Computed values

When an O atom (bonded to H and C, and to Ga of the surface) of intact adsorbed iPrOH on bare GaAs (110) substrate (coverage 0.74 per nm²) is calculated with r²SCAN ΔSCF on r²SCAN+rVV10 geometries (remark: not checked against measurements), the O 1s CLS relative to the O bonded to H and C in gas-phase isopropanol (iPrOH) is -0.26 eV, the initial-state part of the O 1s shift (relative to O bonded to H and C in gaseous iPrOH) is 2.35 eV and the final-state (screening) part of the O 1s shift (relative to O bonded to H and C in gaseous iPrOH) is -2.61 eV.
We ran HSE06 ΔSCF on an O atom (bonded to 2 Si at 1.64 to 1.67 Å with an angle of 141°; 3.4 Å from the defect's centre; 1.0 Å into the amorphous SiO2 from the Si/SiO2 interface at the channel's upper face) at a Si dangling bond (backed by three Si) (charge 0; spin moment 1 μB; 0.6 Å into the Si from the Si/SiO2 interface at the channel's upper face) in a stack of ZrO2/SiO2 on Si(001) (remark: atoms' shifts narrowly missed their lab check; one small model of the interface; the mean of any spin-split line) and found that its O 1s BE shift vs. the mean BE inside defect-free a-SiO2 on the channel's top surface is -0.64 eV.
When an O atom (of a hydroxyl; neighbours Ga at 1.90 Å (which has 4 O), Ga at 1.90 Å (4 O); H at 0.969 Å; 0.97 Å from the defect) at interstitial H (charge +1; as a hydroxyl; nearest metals Ga at 2.5 Å, Ga at 2.5 Å, Ga at 2.8 Å, Zn at 3.1 Å and Zn at 3.3 Å) in amorphous Ga-Zn oxide (Ga:Zn = 5:1) is calculated with LAK ΔSCF on r²SCAN geometries (remark: a learned potential made the glass; without the cell's charged background, about 0.2 eV higher per unit of positive charge), the ΔEB(O 1s) with respect to the pristine-film O average is 2.24 eV.
When a lanthanum–vacancy defect pair (LaZr–VO) in monoclinic ZrO2 (charge +1, on the O site with 3 Zr at 2.05 to 2.16 Å, atom: O with 4 Zr at 2.12 to 2.41 Å, 2.2 Å from the defect) is calculated with r²SCAN ΔSCF (remark: such values missed their lab check), the O 1s XPS chemical shift vs. the equivalent site in the defect-free crystal is 0.66 eV, the O 1s core-level binding energy shift relative to the average over O sites in the perfect crystal is 0.88 eV, the initial-state term of ΔEB(O 1s) (defective minus perfect crystal, same site) is 0.71 eV and the ΔEB(O 1s) due to final-state effects (vs. the same site in the pristine host) is -0.05 eV.
When an O atom (neighbours In at 2.17 Å (which has 5 O), In at 2.18 Å (4 O), In at 2.26 Å (6 O), In at 2.30 Å (6 O); 3.77 Å from the defect) at an O vacancy (charge 0; the missing O was bonded to 2 In and 1 Zn; nearest metals In at 1.5 Å, In at 1.9 Å, Zn at 2.1 Å, Zn at 3.6 Å and In at 3.6 Å) in amorphous In-Zn oxide (In:Zn = 2:1) is calculated with r²SCAN ΔSCF (remark: not checked against measurements; a learned potential made the glass; includes a lasting rearrangement of the glass), the ΔEB(O 1s) with respect to the pristine-film O average is -0.24 eV.
When an O atom (neighbours Zn at 1.93 Å (which has 4 O), Zn at 2.04 Å (5 O), Zn at 2.05 Å (5 O), Zn at 2.14 Å (5 O); 2.7 Å from the defect) at interstitial H (charge -1; as H on metal; nearest metals Zn at 1.6 Å, Zn at 1.8 Å, Zn at 2.7 Å, Zn at 3.0 Å and Ga at 3.1 Å) in non-crystalline In–Ga–Zn oxide with [In]:[Ga]:[Zn] = 1:1:4 is calculated with LAK ΔSCF on r²SCAN geometries (remark: not checked against measurements; a learned potential made the glass; usually not the lowest form at this charge; without the cell's charged background, about 0.2 eV higher per unit of positive charge), the ΔEB(O 1s) with respect to the pristine-film O average is -1.23 eV.
We ran PBEsol ΔSCF on r²SCAN+rVV10 geometries on an O atom (bonded to Ru, and to Al of the surface) of intact adsorbed RuO4 on amorphous Al2O3 surface at a coverage of 7.2 F atoms per nm² (coverage 0.90 per nm²) (remark: not checked against measurements; one small patch, and a learned potential made the glass; the surface is metastable, as it has a lower form; less sure, as electrons probably drifted into a level that the hole pulls down) and found that its O 1s binding energy shift relative to O bonded to Ru in gas-phase RuO4 is -0.35 eV.
We ran HSE06 ΔSCF on r²SCAN+rVV10 geometries on an O atom (bonded to C and Ti, and to Hf of the surface; one of 2 alike) of intact adsorbed Ti(OiPr)4 on hydroxylated monoclinic HfO2 (-111) facet with 2.3 terminal OH and 2.3 μ-OH groups per nm² (coverage 0.57 per nm²) (remark: not checked against measurements) and found that its oxygen 1s core-level binding-energy shift relative to O bonded to C and Ti in gaseous Ti(OiPr)4 is -0.22 eV.
We ran PBEsol ΔSCF on HSE06+D3(BJ) geometries on an O atom (bonded to 3 Hf at 2.00 to 2.20 Å; 1.1 Å from the defect's centre; 3.4 Å into the amorphous HfO2 from the interface) at an O vacancy (charge +2; 4.2 Å into the amorphous HfO2 from the interface) in a stack of 1L WSe2 covered by amorphous HfO2 (remark: atoms' shifts narrowly missed their lab check; one small model of the interface; atoms move off their sites) and found that its core-level shift (CLS) of O 1s from its mean binding energy inside the pristine (defect-free) amorphous HfO2 is 0.25 eV, its initial-state part of ΔEB(O 1s) w.r.t. the mean EB of interior sites in amorphous HfO2 with the defect absent is 0.26 eV and its O 1s final-state shift, referenced to the mean peak position in the interior of the pristine amorphous HfO2 is -0.01 eV.
We ran PBEsol ΔSCF on HSE06 geometries on an added O atom (bonded to 2 Si at 1.60 to 1.61 Å with an angle of 160°; 2.2 Å into the amorphous SiO2 from the interface) at a Si dangling bond (backed by two O and one Si) with added O (charge -1; 1.8 Å into the amorphous SiO2 from the interface) in a stack of SiO2 on Si(110) (remark: atoms' shifts narrowly missed their lab check; one small model of the interface) and found that its core-level shift (CLS) of O 1s from its mean binding energy inside the pristine (defect-free) amorphous SiO2 is -0.96 eV, its initial-state part of ΔEB(O 1s) w.r.t. the mean EB of interior sites in amorphous SiO2 with the defect absent is -0.53 eV and its O 1s final-state shift, referenced to the mean peak position in the interior of the pristine amorphous SiO2 is -0.43 eV.
When an O atom (neighbours Ga at 1.90 Å (which has 4 O), Ga at 1.90 Å (4 O), In at 2.08 Å (6 O); 2.56 Å from the defect) at an O vacancy holding one H (charge -1; as H on metal; the missing O was bonded to 1 In and 2 Ga; nearest metals Ga at 1.8 Å, Ga at 2.0 Å, In at 2.4 Å, Ga at 2.8 Å and In at 3.1 Å) in amorphous In-Ga oxide (In:Ga = 2:1) is calculated with LAK ΔSCF on r²SCAN geometries (remark: not checked against measurements; a learned potential made the glass; it may ionize in a larger cell; metals trap two of the electrons, and in HSE06 such forms are almost never as stable as charge +1; without the cell's charged background, about 0.2 eV higher per unit of positive charge), the ΔEB(O 1s) with respect to the pristine-film O average is 0.07 eV.
We ran r²SCAN ΔSCF on an O atom (neighbours Ga at 1.83 Å (which has 4 O), Ga at 1.88 Å (4 O), In at 2.18 Å (6 O); 2.45 Å from the defect) at interstitial H (charge -1; as H on metal; nearest metals Ga at 1.5 Å, Ga at 2.6 Å, Ga at 2.9 Å, In at 2.9 Å and Ga at 3.0 Å) in a-In-Ga-O (cation ratio In:Ga = 1:1) (remark: not checked against measurements; a learned potential made the glass; usually not the lowest form at this charge; includes a lasting rearrangement of the glass; without the cell's charged background, about 0.2 eV higher per unit of positive charge) and found that its ΔEB(O 1s) with respect to the pristine-film O average is -0.38 eV.
We ran r²SCAN ΔSCF on HSE06 geometries on an O atom (bonded to 2 Ge at 1.77 to 1.80 Å with an angle of 134°; 3.5 Å from the defect's centre; 0.3 Å into the Ge from the interface) at a Ge dangling bond (backed by three Ge) (charge -1; 2.0 Å into the Ge from the interface) in a stack of GeO2 on Ge(001) (model 2) (remark: atoms' shifts narrowly missed their lab check; one small model of the interface) and found that its O 1s chemical shift relative to the same atom in the absence of the defect is -0.39 eV.
We ran r²SCAN ΔSCF on HSE06 geometries on an O atom (bonded to 2 Si at 1.64 Å with an angle of 149°; 1.6 Å from the defect's centre; at the Si/SiO2 interface at the channel's lower face) at a Si dangling bond (backed by two Si and one O) (charge 0; spin moment 1 μB; 0.5 Å into the Si from the Si/SiO2 interface at the channel's lower face) in a stack of Hf0.5Zr0.5O2/SiO2 on Si(001) (remark: atoms' shifts narrowly missed their lab check; one small model of the interface; the mean of any spin-split line) and found that its O 1s chemical shift relative to the same atom in the absence of the defect is -0.08 eV.
When a random atom in amorphous In-Ga-Zn oxide (In:Ga:Zn = 2:1:2) (defect-free) is calculated with HSE06 ΔSCF on r²SCAN geometries (remark: not checked against measurements; a learned potential made the glass), the average O 1s BE shift for the 3 sites with 2 In and 2 Ga nearest neighbors (vs. the O mean in the defect-free film) is 0.25 eV, the mean O 1s binding energy of the 5 sites bound to 2 In, 1 Ga and 1 Zn minus that of all O atoms in the defect-free film is 0.11 eV, the average O 1s BE shift for the 8 sites with 2 In and 2 Zn nearest neighbors (vs. the O mean in the defect-free film) is -0.09 eV, the average O 1s BE shift for the 7 sites with 3 In and 1 Zn nearest neighbors (vs. the O mean in the defect-free film) is -0.05 eV, the mean O 1s binding energy of the 6 sites bound to 1 In, 1 Ga and 1 Zn minus that of all O atoms in the defect-free film is -0.16 eV and the mean O 1s binding energy of the 3 sites bound to 1 In, 1 Ga and 2 Zn minus that of all O atoms in the defect-free film is 0.14 eV.
When an O atom (in CHO2; bonded to C; accepting an H bond from O) of reacted HCOOH (split into CHO2 (on Ga) and H (on O)) on hydroxyl-terminated beta-Ga2O3 (010) surface carrying 5.8 OH/nm² at terminal sites and 5.8 OH/nm² at bridging sites (coverage 0.73 per nm²) is calculated with r²SCAN ΔSCF on r²SCAN+rVV10 geometries (remark: not checked against measurements; other products may be lower), the O 1s binding energy shift relative to O bonded to C in gas-phase HCOOH is -1.73 eV, the O 1s BE shift, initial-state part (reference: O bonded to C in gas-phase HCOOH) is 0.07 eV and the final-state relaxation contribution to the O 1s chemical shift from oxygen bonded to carbon in the free HCOOH molecule is -1.80 eV.
When an O atom (in a molecule with no bond to the surface; bonded to C and Si; accepting an H bond from O; one of 2 alike) of intact adsorbed SiHMe(OEt)2 on hydroxylated α-cristobalite SiO2(101) (single silanols, 4.9 OH/nm²) (coverage 0.61 per nm²) is calculated with r²SCAN ΔSCF on r²SCAN+rVV10 geometries (remark: not checked against measurements), the core-level O 1s binding-energy shift (relative to O bonded to C and Si in gaseous SiHMe(OEt)2) is 0.58 eV, the initial-state part of the O 1s shift (relative to O bonded to C and Si in gaseous SiHMe(OEt)2) is 1.34 eV and the final-state (screening) part of the O 1s shift (relative to O bonded to C and Si in gaseous SiHMe(OEt)2) is -0.76 eV.
We ran HSE06 ΔSCF on an O atom (bonded to 1 H at 1.00 Å and 2 Ga at 1.80 to 2.00 Å; bonded to the added H; 2.4 Å into the amorphous InGaZnO4 from the interface) at an O vacancy with added 2 H (charge +4; 1.9 Å into the amorphous InGaZnO4 from the interface) in a stack of amorphous Al2O3 on amorphous InGaZnO4 (remark: atoms' shifts narrowly missed their lab check; one small model of the interface; includes a wider rearrangement of the stack; atoms move off their sites; the passivant doesn't stay bonded at the defect) and found that its core-level shift (CLS) of O 1s from its mean binding energy inside the pristine (defect-free) amorphous InGaZnO4 is 2.74 eV.
We ran HSE06 ΔSCF on r²SCAN+rVV10 geometries on a surface O atom (bonded to 2 H and 2 La; donating 2 H bonds to O; 0.3 Å above the adsorbate-free surface's top heavy atom) beside reacted acetic acid (split into C2H3O2 (on La) and H (on O)) on hydroxylated (0001) surface of hexagonal La2O3 with 10.0 OH groups per nm² (coverage 0.83 per nm²) (remark: its lab check passed, but had no case like this; one of several forms of this termination; the surface is metastable, as it has a lower form; the substrate's O line converged slowly; other products may be lower; a little less sure, as it converged slowly) and found that its O 1s core-level shift with respect to the substrate line is 4.11 eV.
When an O atom (bonded to 1 H at 1.00 Å, 2 In at 2.18 to 2.30 Å and 1 Al at 2.23 Å; bonded to the added H and Al; 6.7 Å into the amorphous In3GaZn2O8 from the interface) at Al on In's site with added H (charge +1; 6.9 Å into the amorphous In3GaZn2O8 from the interface) in a stack of amorphous Al2O3 on amorphous In3GaZn2O8 is calculated with HSE06 ΔSCF (remark: atoms' shifts narrowly missed their lab check; one small model of the interface), the core-level shift (CLS) of O 1s from its mean binding energy inside the pristine (defect-free) amorphous In3GaZn2O8 is 1.56 eV.
We ran LAK ΔSCF on r²SCAN geometries on an O atom (neighbours Zn at 1.94 Å (which has 4 O), Zn at 2.01 Å (4 O), Zn at 2.06 Å (4 O), In at 2.17 Å (6 O)) in non-crystalline In–Ga–Zn oxide with [In]:[Ga]:[Zn] = 1:3:2 (defect-free, quenched sample 8) (remark: not checked against measurements; a learned potential made the glass) and found that its ΔEB(O 1s) with respect to the pristine-film O average is -0.45 eV.
When an O atom (neighbours Ga at 1.81 Å (which has 4 O), Zn at 1.88 Å (4 O), In at 2.10 Å (5 O); 3.72 Å from the defect) at an O vacancy with one H 3.6 Å away (charge -1; as H on metal; the missing O was bonded to 2 In and 1 Zn; the metals nearest to the vacant site are Zn at 1.4 Å, Ga at 1.5 Å, In at 2.4 Å, Zn at 2.9 Å and Zn at 3.5 Å) in amorphous phase of InGaZnO4 (3 K/ps quench) is calculated with LAK ΔSCF on r²SCAN geometries (remark: not checked against measurements; a learned potential made the glass; metals trap two of the electrons, and in HSE06 such forms are almost never as stable as charge +1; without the cell's charged background, about 0.2 eV higher per unit of positive charge), the ΔEB(O 1s) with respect to the pristine-film O average is -0.58 eV.
When an O atom (neighbours Zn at 1.96 Å (which has 4 O), Zn at 2.05 Å (4 O), In at 2.15 Å (6 O), In at 2.21 Å (6 O)) in non-crystalline In–Ga–Zn oxide with [In]:[Ga]:[Zn] = 3:1:1 (defect-free, quenched sample 5) is calculated with r²SCAN ΔSCF (remark: not checked against measurements; a learned potential made the glass), the ΔEB(O 1s) with respect to the pristine-film O average is -0.45 eV.
When an O atom (bonded to H and C, and to Ti of the surface; donating an H bond to F) of intact adsorbed MeOH on surface-fluorinated rutile TiO2(110) (5.2 F_t and 5.2 F_br per nm²) (coverage 0.87 per nm²) is calculated with HSE06 ΔSCF on r²SCAN+rVV10 geometries (remark: not checked against measurements; one of several forms of this termination; the surface is metastable, as it has a lower form), the O 1s BE shift from O bonded to H and C in methanol vapor is 0.63 eV.